Computed values

Within r2SCAN+rVV10, a Ru substitutional on Cd in ordered Mg0.75Cd0.25Te [P-43m] (atomically ordered alloy) is found to have a nearest-neighbor Ru-Te distance (charge state +1) of 2.60 Å, a ruthenium displacement from the lattice site in the +1 charge state of 0.13 Å, a nearest-neighbor Ru-Te distance (charge state 0) of 2.73 Å, a ruthenium displacement from the lattice site in the 0 charge state of 0.01 Å, a nearest-neighbor Ru-Te distance (charge state -1) of 2.72 Å and a ruthenium displacement from the lattice site in the -1 charge state of 0.01 Å.